First-principles data

| crystal | space group | system | theory | remark | computed band gap [eV] | expt. |
|---|---|---|---|---|---|---|
| CaY2Cu | P4/mmm | - | r2SCAN meta-GGA | - | 0.0 | - |
| ordered Hg$_{0.25}$Zn$_{0.75}$Se$_{0.25}$Te$_{0.75}$ | Amm2 | - | r2SCAN meta-GGA | - | 0.5 | - |
| Mg3ZrPt4 | Im-3m | - | HISS+SOC | - | 0.0 | - |
| KP$_{2}$Pt$_{2}$ | I4/mmm | - | HISS | - | 0.0 | - |
| SrAg2Se2 | P-3m1 | on the lattice of SrAg2S2 | r2SCAN meta-GGA | - | 1.2 | - |
| InNaO$_{2}$ | P6$_{3}$/mmc | in the NaYO$_{2}$ lattice | r2SCAN meta-GGA | - | 1.9 | unstrained InNaO2 (layered structure): band gap = 3.9 eV |
| ordered Si$_{0.5}$Ge$_{0.5}$Cl$_{2}$ | Pmn2$_{1}$ | +2% equibiaxial strain in (100) | HSE06+D3 | - | 2.9 | - |
| HgSe$_{2}$Te$_{4}$Zn$_{5}$ | P3m1 | - | DFT-LDA | - | 0.3 | - |
| As$_{4}$BeMgSn$_{2}$ | I$\bar{4}$2m | - | TASK | - | 0.8 | - |
| GaIn$_{2}$N$_{3}$ | P$\bar{3}$m1 | at 10 gigapascals | GLLB-SC | - | 1.5 | - |
| Ge$_{2}$MgO$_{6}$Ru | C2/m | - | HSE03 | doubtful | 1.0 | - |
| Hf$_{2}$Pt$_{2}$SbTl | I$\bar{4}$2d | - | r²SCAN+D3(BJ) | - | 0.9 | - |
| Mg$_{3}$Zr$_{2}$ | R$\bar{3}$m | - | GGA-PBEsol | - | 0.0 | - |
| Ag$_{3}$Cs$_{4}$CuPo$_{4}$ | I$\bar{4}$2m | - | HSE06 hybrid DFT | - | 1.0 | - |
| InNa$_{3}$O$_{6}$Tl$_{2}$ | C2/m | - | TASK | - | 2.2 | - |
| ordered Mg$_{2}$Ge$_{0.5}$Si$_{0.5}$O$_{4}$ | P3m1 | - | HSE06 hybrid DFT | - | 5.9 | - |
| C$_{3}$Ge$_{4}$Si | P3m1 | - | GGA-PBEsol | - | 0.0 | - |
| NiS2 | P-3m1 | on the lattice of NiSe2 | HSE12s | - | 0.0 | unstrained NiS2 (vaesite, Pa-3): band gap = 0.3 eV (300 K, approximate value) |
| ScNi2Si2 | I4/mmm | - | vdW-DF2 | - | 0.0 | - |
| AlCsMo$_{2}$O$_{8}$ | P$\bar{3}$m1 | - | HSE06 hybrid DFT | - | 5.6 | - |
| B2 RuTi | - | -3% axial strain in the [111] direction | HSE06 hybrid DFT | - | 0.0 | unstrained RuTi (B2, Pm-3m): band gap = 0 eV (a metal, no gap) |
| CdCN2 | R-3m | +1.5% shear strain between [0001] and [11-20] | r²SCAN+rVV10 | - | 2.7 | - |
| O$_{6}$Se$_{2}$Sn | P2$_{1}$/c | - | PBEsol+D3 | - | 3.4 | - |
| F$_{6}$NbV | I4/mmm | +4.5% equibiaxial strain in (001) | HSE06 hybrid DFT | doubtful | 2.3 | - |
| AgScTe$_{2}$ | P3m1 | - | B3PW91 | - | 1.7 | - |
| NS | P2$_{1}$/c | at 6 gigapascals | M06-SX | doubtful: a label or description may not fit the structure that was computed | 2.5 | - |
| ZrTe2S6 | C2/m | -1% biaxial strain in the (001) plane | r²SCAN0 | - | 2.1 | - |
| Ag$_{2}$Se$_{4}$SiZn | Pc | - | DD-r²SCANH | - | 2.2 | - |
| S$_{3}$Se$_{2}$TeTi$_{3}$ | P3m1 | in the Mo$_{3}$S$_{3}$Se$_{2}$Te lattice | HSE06+D3(BJ) | - | 0.0 | - |
| CsNaO$_{4}$Os | I$\bar{4}$ | - | MGGAC | - | 1.7 | - |
| Zn3Al2 | I4/mmm | - | HSE06 hybrid DFT | - | 0.0 | - |
| ordered AlP$_{0.5}$As$_{0.5}$ | R3m | - | RS-DDH | - | 2.0 | - |